Simulation summary

With HLE16, we obtain for B3AlP3Sb (No. 8) a directionally averaged hole effective mass (harmonic mean) of 0.306 mₑ.

With r2SCAN, we obtain for KHBr2 (No. 15) (remark: doubtful) a directionally averaged hole effective mass (harmonic mean) of 1.362 mₑ.